{"formula": "orthorhombic Pr2NiO4", "sg": "Cmce", "xc": "r2SCAN+U", "bulk-to-shear modulus ratio": 2.02, "longitudinal wave speed cL [km/s]": 5.87, "transverse sound velocity [km/s]": 3.21, "average sound speed v_avg [km/s]": 3.58, "Debye temperature [K]": 449, "lower limit of lattice thermal conductivity [W/(m·K)]": 1.2}
{"formula": "Cs3RbMg2Pb2", "sg": "Pm", "xc": "r²SCAN", "electron DOS effective mass [m0]": 0.15, "electron effective density of states (Nc) at 300 K [cm^-3]": 1.5e+18, "energy difference between the first and second conduction bands [eV]": 0.17, "effective mass of holes [m0]": 2.5, "hole DOS mass mdh [m0]": 6.4, "Nv at 300 K [cm^-3]": 4e+20}
{"formula": "SrAcAgTe3", "sg": "P2_1/m", "xc": "r2SCAN+rVV10", "calculated spin-orbit-corrected direct band-gap energy [eV]": 1.08}
{"formula": "(NH4)2SrFe(CN)6·2H2O", "sg": "C2/c", "xc": "r2SCAN+rVV10", "C46 [GPa]": 7.5}
{"formula": "FeF2", "sg": "Pbcn", "xc": "HSE06", "calculated minimum direct band gap [eV]": 3.52}
{"formula": "Y6NiTe5", "sg": "C2/m", "xc": "r2SCAN+rVV10", "DOS at the Fermi level [per eV per atom]": 0.27}
{"formula": "AuScAs2O7", "sg": "C2", "xc": "r²SCAN", "EFG tensor eigenvalue Vzz for Sc [×10²¹ V/m²]": -1.85, "Sc-site field-gradient asymmetry parameter": 0.23, "size of the Sc NMR quadrupolar coupling CQ [MHz]": 9.84, "maximum scandium nuclear quadrupole resonance (NQR) frequency [MHz]": 2.10, "EFG tensor eigenvalue Vzz for As [×10²¹ V/m²]": 12.3, "As-site field-gradient asymmetry parameter": 0.82}
{"formula": "PbYInCl6", "sg": "P-31c", "xc": "HSE06", "calculated bandgap [eV]": 4.32}
{"formula": "ScPd2AuZn2", "sg": "P-3m1", "xc": "r²SCAN", "interband part of Im ε(ω) at a photon energy of 0.5 eV": 54, "interband part of Im ε(ω) at a photon energy of 0.75 eV": 38, "interband part of Im ε(ω) at a photon energy of 1 eV": 22, "interband part of Im ε(ω) at a photon energy of 1.25 eV": 19, "interband part of Im ε(ω) at a photon energy of 1.5 eV": 14, "interband part of Im ε(ω) at a photon energy of 2 eV": 8.5}
{"formula": "Ba5SrIn3", "sg": "P6_3/mcm", "xc": "r²SCAN", "ΔHf [eV atom⁻¹]": -0.40}
{"formula": "ZrPdZn4", "sg": "P6/mmm", "xc": "r²SCAN", "size of the Pd NMR quadrupolar coupling CQ [MHz]": 51.6, "maximum palladium nuclear quadrupole resonance (NQR) frequency [MHz]": 15.5, "EFG tensor eigenvalue Vzz for Zn [×10²¹ V/m²]": 4.75, "Zn-site field-gradient asymmetry parameter": 0.00, "size of the Zn NMR quadrupolar coupling CQ [MHz]": 14.0, "maximum zinc nuclear quadrupole resonance (NQR) frequency [MHz]": 4.20}
{"formula": "La5AgIn4", "sg": "P4/mmm", "xc": "r²SCAN", "EFG tensor eigenvalue Vzz for Ag [×10²¹ V/m²]": 2.62, "Ag-site field-gradient asymmetry parameter": 0.00}